Computed values

Crystal, Space group, Functional, Result
Ho2NiSn6, Cmmm, r²SCAN, states at Fermi level with spin-orbit coupling 0.32 per eV per atom
Y2Pt5Zn5, "Pmmm, #47", r²SCAN, states at Fermi level with spin-orbit coupling 0.39 per eV per atom; cohesive energy with spin-orbit coupling 4.25 eV/atom
Zr2TaZn, "Pmmm, #47", r²SCAN, states at Fermi level with spin-orbit coupling 0.85 per eV per atom; cohesive energy with spin-orbit coupling 5.12 eV/atom
TiIr6Ga5, Immm, r²SCAN, states at Fermi level with spin-orbit coupling 0.28 per eV per atom
Sc4CoAu, "C2/c, #15", r²SCAN, states at Fermi level with spin-orbit coupling 0.83 per eV per atom
Ag7PbF12, "Cm, #8", r²SCAN, states at Fermi level with spin-orbit coupling 0.24 per eV per atom
K2CdUTe4, "P2/m, #10", r2SCAN+rVV10, states at Fermi level with spin-orbit coupling 0.31 per eV per atom
TiVIr2, "P4/mmm, #123", r²SCAN, states at Fermi level with spin-orbit coupling 0.73 per eV per atom; cohesive energy with spin-orbit coupling 6.25 eV/atom
CaNbIr, "P4/nmm, #129", r²SCAN, states at Fermi level with spin-orbit coupling 0.76 per eV per atom; cohesive energy with spin-orbit coupling 5.40 eV/atom
Ca2PtCu3Ge4, P-4m2, r²SCAN, states at Fermi level with spin-orbit coupling 0.41 per eV per atom
ZrAg2Au, "I-4m2, #119", r²SCAN, states at Fermi level with spin-orbit coupling 0.60 per eV per atom
MoPt2Ge2Si, "Pmc21, #26", r²SCAN, states at Fermi level with spin-orbit coupling 0.21 per eV per atom